DFT results

ωB97X-D3(BJ) gives the gas-phase oxidative addition RhH(CO)3 + N2H4 → RhH(NH2)2(CO)3 a N–N distance of the broken bond in the product of 2.80 Å, a MBO(N···N) in the product, broken bond of 0.00, an interatomic distance R(Rh-N) of the newly created bond in the product of 2.05 Å and a Hirshfeld charge at the Rh center of the product of 0.36 e.
r²SCAN on HSE06 geometries gives the Hf–Sc complex (HfAl–ScAl) in wurtzite AlN (space group P63mc) (charge -1, spin 1, about Cs symmetry, nucleus: Al with 4 N at 1.80 to 1.91 Å, 3.2 Å from the atom with the most spin, mean of 2 alike) a quadrupole coupling constant CQ(²⁷Al) of -4.42 MHz and an integrated spin magnetization in the atom's Voronoi volume of 0.013 electrons.
optB88-vdW//rev-vdW-DF2 gives the reaction Ru(PhEt)(chd)* → Ru(cyclo[CH2CHCHCHCHCH])(PhEt)* + H* on Ru(10-15) precovered with 5.9 CO per nm² (1.69 nm² cell, PhEt: ethylbenzene, chd: 1,3-cyclohexadiene) (remark: the same calculation in rev-vdW-DF2 missed its lab check on clean surfaces' barriers; a bond is so stretched that an adsorbate may be little more than its pieces; an adsorbate's ring lies on the surface, and has nearly left its metal) an activation energy from the adsorbed reactant of 0.53 eV.
r²SCAN+rVV10 on rev-vdW-DF2 geometries predicts that an ordered monolayer of the phosphonic acid C18H39O3P (R-PO(OH)2 → RPO3H* + ½ H2, R = octadecyl) on clean β-Mo2N(001) (3.69 molecules per square nanometre, with 2 in the computational cell) (remark: not checked against measurements; r2SCAN+rVV10's magnetism here may be an artefact) has a WF of the uncoated surface of 3.80 eV.
RPBE//rev-vdW-DF2 predicts that the reaction CHCF2* → CCF2* + H* on Ir(100) (remark: not checked against measurements) has a ΔE_rxn (species adsorbed separately) of -0.31 eV.
r²SCAN+rVV10 predicts that a neutral In atom on Si's site in −1.5% biaxially strained Si(001)-2×1 with H termination (calculated in a cell of 2.29 square nanometers) (remark: this method missed its lab check) has an E_seg from layer 9 to layer 6, negative if favourable of -0.03 eV and a segregation energy from the ninth atomic layer to the top atomic layer, with that site's H gone to the gas as ½ H2 (negative if favourable) of -0.61 eV.
harmonic transition-state theory on optB88-vdW//rev-vdW-DF2 predicts that CH2NH(a) → CHNH(a) + H(a) on RuAl(110)-Al/Ru (remark: the same calculation in rev-vdW-DF2 missed its lab check on barriers) has a log10 of the forward rate constant in s⁻¹ at 200 °C of 13.0, a log10 of the forward rate constant in s⁻¹ at 300 °C of 13.1, a log10 of the forward rate constant in s⁻¹ at 400 °C of 13.1, a log10 kb (s⁻¹ per site, unit coverages) at 300 °C of 7.8 and a log10 of the probability of reaction per surface impingement from the gas at 300 °C of 0.0.
HSE06 on r²SCAN+rVV10 geometries predicts that Ti-doped t-HfO2 (P42/nmc, 12.5% Ti on cation sites) (on a (001) polar-phase template at 0% epitaxial strain, in its own energetically favored orientation, one Hf28Ti4O64 quasirandom configuration) (remark: not checked against measurements; the tetragonal cell is distorted, and is tetragonal only on average) has a theoretical energy band gap (counting any defect levels) of 4.95 eV.